Calculated properties

wurtzite AlN, sulfur–vacancy complex (S(N)–Va(Al)), charge -1, spin 1/2, about C1 symmetry, nucleus: Al with 4 N at 1.87 to 1.89 Å, 1.87 Å from the atom with the most spin; r2SCAN on HSE06 geometries; aluminum-27 nuclear quadrupole coupling eQV_zz/h 2.96 MHz; atomic spin population (Voronoi partitioning) -0.003 electrons
theta-Al2O3, nitrogen–hydrogen complex (N(O)–H(i)), charge -1, spin 1/2, on the O site with 3 Al at a mean 1.83 Å, about Cs symmetry, nucleus: Al with 4 O at 1.78 to 1.84 Å, 2.18 Å from the atom with the most spin, mean of 2 alike; PBEsol on HSE06 geometries (remark: this charge is never the stable one); aluminum-27 nuclear quadrupole coupling eQV_zz/h 3.16 MHz; atomic spin population (Voronoi partitioning) 0.111 electrons